Calculated properties

threefold-coordinated Ga atom with one dangling bond and three N neighbours, near the interface between SiO$_{2}$ and GaN(1$\bar{1}$00), d$_{int}$ = 0.6 Å (in GaN, from interface #1) | HSE06 hybrid DFT (remark: one site in one model; this method failed its lab check on Si and SiC) | transition level above valence band of GaN (+1/0): 2.85 eV
vacant O site near the boundary between Al$_{2}$O$_{3}$ and GaN(0001), 3.8 Å into amorphous Al$_{2}$O$_{3}$ from interface 2 (N face, (000$\bar{1}$), of GaN), site bonded to 4 Al | HSE06 hybrid DFT (remark: one site in one model; one charge is only metastable; the glass itself may hold the carrier; not converged with the cell's size; a lower structure may be missing; this method missed its lab check) | transition level above valence band of GaN (+2/+1): 3.59 eV | transition level below conduction band of GaN (+2/+1): -0.38 eV | transition level above valence band of amorphous Al2O3 (+2/+1): 4.63 eV | transition level below conduction band of amorphous Al2O3 (+2/+1): 0.81 eV | transition level above valence band of GaN (+2/0): 3.38 eV | transition level below conduction band of GaN (+2/0): -0.17 eV